Simulation summary

[PET-MAD-S 1.6 (machine-learned potential)] Sr4Ca3Au2 in C2/m, (010)-oriented surface, 4.1 Å film: surface energy per unit area = 0.49 J/m2